{"compound": "CH3CH2O adsorbed on PF3-precovered Ru(0001) with 2.9 PF3 per nm²", "system": "simulation cell of 1.02 nm² in the surface plane", "method": "rev-vdW-DF2", "shortest bond from adsorbate O to surface Ru [Å]": 2.14, "C-H bond length within the adsorbate [Å]": 1.10, "C-C bond length within the adsorbate [Å]": 1.51, "C-O bond length within the adsorbate [Å]": 1.46}